ordered Hf$_{0.75}$Zr$_{0.25}$O$_{2}$ (space group Pmm2), $\mathrm{Va_{O}}$ (q = 0) center (site 5 of 6), 24-atom simulation cell, with respect to the elemental phases by GGA-PBE -> formation energy 6.1 eV
ordered AlSb$_{0.5}$As$_{0.5}$ (space group P$\bar{4}$m2), $\mathrm{Va_{As}}$ (q = 0) center, 32-atom simulation cell, with respect to the elemental phases by MACE-MPA-0 (machine-learned potential) -> formation energy 3.2 eV
PbMg2S3O12 (space group P63/m), neutral H interstitial, 36-atom cell, from the pure elements by GGA-PBE -> formation energy 2.6 eV
ferroelectric lithium metatantalate (space group R3c), $\mathrm{Li_{Ta}}$ (q = 0) center, 40-atom simulation cell, with respect to the elemental phases by MACE-MPA-0+D3(BJ) (machine-learned potential) -> formation energy 12.7 eV
GaAuGeSe$_{4}$ (space group I$\bar{4}$), $\mathrm{Va_{Se}}$ (q = 0) center, 35-atom simulation cell, with respect to the elemental phases by GGA-PBE -> formation energy 1.2 eV
Ga$_{3}$P$_{2}$Bi (space group I$\bar{4}$m2), $\mathrm{Ga_{i}}$ (q = 0) center, 30-atom simulation cell, with respect to the elemental phases by PBEsol+D3(BJ) (remark: doubtful: it includes the strain energy of another functional's geometry) -> formation energy 1.1 eV
Ba$_{5}$Si$_{3}$ (space group P4/ncc), $\mathrm{N_{i}}$ (q = 0) center, supercell of 32 atoms, under silicon-rich conditions by GGA-PBE (remark: doubtful: it includes the strain energy of another functional's geometry) -> formation energy -1.3 eV
ordered Ga$_{0.5}$Al$_{0.5}$N (space group P3m1), $\mathrm{Va_{Ga}}$ (q = 0) center (site 3 of 3), 48-atom simulation cell, with respect to the elemental phases by SevenNet-l3i5 (machine-learned potential) -> formation energy 7.0 eV
LiNbO3-type magnesium metasilicate, $\mathrm{Va_{Mg}}$ (q = 0) center, 40-atom simulation cell, with respect to the elemental phases by PET-OMat-S (machine-learned potential) -> formation energy 7.8 eV
ordered W$_{0.5}$Mo$_{0.5}$O$_{2}$ (space group P$\bar{6}$m2), $\mathrm{O_{i}}$ (q = 0) center, 24-atom simulation cell, with respect to the elemental phases by optB86b-vdW (remark: doubtful: it includes the strain energy of another functional's geometry) -> formation energy 2.8 eV
GaInO$_{3}$ (space group R3c), $\mathrm{H_{i}}$ (q = 0) center, 40-atom simulation cell, with respect to the elemental phases by GGA-PBEsol -> formation energy 1.1 eV
WSiC2 (space group P3m1), neutral C vacancy (next to 4 W), 32-atom cell, from the pure elements by GGA-PBEsol -> formation energy 0.0 eV
ordered In$_{0.25}$Ga$_{0.5}$Al$_{0.25}$Sb (space group R3m), $\mathrm{Al_{Ga}}$ (q = 0) center (site 1 of 2), 32-atom simulation cell, with respect to the elemental phases by GGA-PBEsol -> formation energy 0.0 eV
ordered In$_{0.4}$Ga$_{0.6}$N (space group R3m), $\mathrm{Va_{N}}$ (q = 0) center (site 5 of 5), 30-atom simulation cell, with respect to the elemental phases by r2SCAN+rVV10 -> formation energy 3.8 eV
rhombohedral cesium tribromogermanate, $\mathrm{Va_{Br}}$ (q = 0) center, 35-atom simulation cell, with respect to the elemental phases by LDA (remark: doubtful: it includes the strain energy of another functional's geometry) -> formation energy 3.1 eV
Al$_{3}$SbP$_{2}$ (space group Cc), $\mathrm{Va_{Sb}}$ (q = 0) center, 36-atom simulation cell, with respect to the elemental phases by LDA (remark: doubtful: it includes the strain energy of another functional's geometry) -> formation energy 3.7 eV